DFT results

CaFeH4 [Cmcm]
functional: DFT-PBEsol
ρ: 3.44 g/cm³
DOS(E_F): 0.34 per eV per atom

Cr2OsO6 [P42/mnm]
functional: r2SCAN+U
ρ: 7.10 g/cm³
DOS(E_F): 0.275 per eV per atom

InNbO3 [Fd-3m]
functional: DFT-r2SCAN
ρ: 5.74 g/cm³
decomposition energy (negative if stable): 69 meV/atom
cohesive energy (E_coh): 5.75 eV atom⁻¹
DOS(E_F): 0.05 per eV per atom

RbNa2As [Fm-3m]
functional: DFT-r2SCAN
ρ: 3.26 g/cm³
decomposition energy (negative if stable): 43 meV/atom
cohesive energy (E_coh): 1.91 eV atom⁻¹

Cs2CdF4 [I4/mmm]
functional: r2SCAN+rVV10
ρ: 5.23 g/cm³
decomposition energy (negative if stable): -7 meV/atom
cohesive energy (E_coh): 3.75 eV atom⁻¹

PSCl3 [Pnma]
functional: r2SCAN+D4
ρ: 1.82 g/cm³
decomposition energy (negative if stable): 13 meV/atom

Ag2HgI4 [I-4]
functional: DFT-PBE
ρ: 5.47 g/cm³
decomposition energy (negative if stable): -6 meV/atom
cohesive energy (E_coh): 1.79 eV atom⁻¹
experiment: density 6.02 g/cm³

CsAuO2 [I-42d]
functional: DFT-r2SCAN
ρ: 5.67 g/cm³
decomposition energy (negative if stable): 39 meV/atom
cohesive energy (E_coh): 3.31 eV atom⁻¹

Ag2SrSnTe4 [I222]
functional: DFT-r2SCAN
ρ: 5.83 g/cm³
decomposition energy (negative if stable): 46 meV/atom
cohesive energy (E_coh): 3.07 eV atom⁻¹

Li2PrPb6 [I4/mmm]
functional: DFT-r2SCAN
ρ: 9.35 g/cm³
decomposition energy (negative if stable): 114 meV/atom
DOS(E_F): 0.55 per eV per atom

brownmillerite Ca2Co2O5 [Ima2]
functional: r2SCAN+U
ρ: 4.32 g/cm³
decomposition energy (negative if stable): 71 meV/atom
DOS(E_F): 0.09 per eV per atom

EuMgSiO4 [I-4]
functional: DFT-r2SCAN
ρ: 4.65 g/cm³
decomposition energy (negative if stable): 118 meV/atom
cohesive energy (E_coh): 5.89 eV atom⁻¹

Be2CrO3 [P42/mmc]
functional: r2SCAN+U
ρ: 3.94 g/cm³
decomposition energy (negative if stable): 73 meV/atom

LiCaSb [F-43m]
functional: r2SCAN+rVV10
ρ: 3.16 g/cm³
decomposition energy (negative if stable): 132 meV/atom
cohesive energy (E_coh): 3.19 eV atom⁻¹

In2Po2Te [Cc]
functional: r2SCAN+rVV10
ρ: 6.85 g/cm³
cohesive energy (E_coh): 2.85 eV atom⁻¹

LaMoAsH [P4/nmm]
functional: DFT-r2SCAN
ρ: 7.21 g/cm³
cohesive energy (E_coh): 4.45 eV atom⁻¹
DOS(E_F): 0.487 per eV per atom

MnCr2O5 [C2/c]
functional: DFT-r2SCAN
ρ: 5.12 g/cm³
cohesive energy (E_coh): 5.29 eV atom⁻¹

Cs2Hg6Te7 [P42nm], without spin polarization
functional: r2SCAN+rVV10
ρ: 7.11 g/cm³
cohesive energy (E_coh): 2.01 eV atom⁻¹

La3Pd4Si4 [Immm]
functional: DFT-r2SCAN
ρ: 7.03 g/cm³
decomposition energy (negative if stable): 0 meV/atom
cohesive energy (E_coh): 5.25 eV atom⁻¹
DOS(E_F): 0.68 per eV per atom

Sn2(BO3)Br [P-3c1]
functional: DFT-PBE
ρ: 4.40 g/cm³
cohesive energy (E_coh): 4.93 eV atom⁻¹

Pb2VF6 [Fm-3m]
functional: DFT-r2SCAN
ρ: 7.65 g/cm³
cohesive energy (E_coh): 4.30 eV atom⁻¹
DOS(E_F): 0.494 per eV per atom

S2O7I3Cl3 [P1]
functional: r2SCAN+D4
ρ: 3.22 g/cm³

La2Pd7Au3 [R3m], no spin
functional: r2SCAN+rVV10
ρ: 12.23 g/cm³
cohesive energy (E_coh): 4.89 eV atom⁻¹
DOS(E_F): 0.514 per eV per atom

tetragonal BiOCl [P4/nmm]
functional: r2SCAN+rVV10
ρ: 7.76 g/cm³
cohesive energy (E_coh): 3.74 eV atom⁻¹
experiment: density 7.72 g/cm³ (tetragonal, 298 K)